Simulation summary

cubic Mo3Si in Pm-3n, No. 223, P bound to the Mo vacancy / PBEsol on rescaled r²SCAN geometries (remark: not checked against measurements) / common logarithm of the vacancy content per matrix atom that puts half of the P in P–vacancy complexes at 100 °C -88.3 / common logarithm of the vacancy content per matrix atom that puts half of the P in P–vacancy complexes at 400 °C -49.1 / common logarithm of the vacancy content per matrix atom that puts half of the P in P–vacancy complexes at 800 °C -31.0
cubic AlOs in Pm-3m, No. 221, P bound to the Al vacancy / r2SCAN (remark: not checked against measurements; the lone vacancy reconstructs, with one Os atom moved from its own site to a site of Al) / common logarithm of the vacancy content per matrix atom that puts half of the P in P–vacancy complexes at 100 °C -88.2 / common logarithm of the vacancy content per matrix atom that puts half of the P in P–vacancy complexes at 400 °C -48.8 / common logarithm of the vacancy content per matrix atom that puts half of the P in P–vacancy complexes at 800 °C -30.5
orthorhombic IrSi in Pnma, No. 62, P bound to the Ir vacancy / RPBE on rescaled r²SCAN geometries (remark: not checked against measurements; the lowest interstitial has a host atom off its site, which may take a high barrier to reach; in the undisturbed crystal it would dissolve less, bind to vacancies more strongly and perhaps move faster) / common logarithm of the vacancy content per matrix atom that puts half of the P in P–vacancy complexes at 100 °C -24.1 / common logarithm of the vacancy content per matrix atom that puts half of the P in P–vacancy complexes at 400 °C -13.2 / common logarithm of the vacancy content per matrix atom that puts half of the P in P–vacancy complexes at 800 °C -8.2
cubic Ni in Fm-3m, No. 225, P at a vacancy trap site, ferromagnetic / PBEsol on rescaled RPBE geometries (remark: not checked against measurements) / common logarithm of the vacancy content per matrix atom that puts half of the P in P–vacancy complexes at 100 °C -58.1 / common logarithm of the vacancy content per matrix atom that puts half of the P in P–vacancy complexes at 400 °C -32.8 / common logarithm of the vacancy content per matrix atom that puts half of the P in P–vacancy complexes at 800 °C -21.0
orthorhombic Si2Zr in Cmcm, No. 63, P bound to the Si vacancy, the lowest of the inequivalent Si sites / r²SCAN+rVV10 on rescaled r²SCAN geometries (remark: not checked against measurements) / common logarithm of the vacancy content per matrix atom that puts half of the P in P–vacancy complexes at 100 °C -54.2 / common logarithm of the vacancy content per matrix atom that puts half of the P in P–vacancy complexes at 400 °C -30.0 / common logarithm of the vacancy content per matrix atom that puts half of the P in P–vacancy complexes at 800 °C -18.8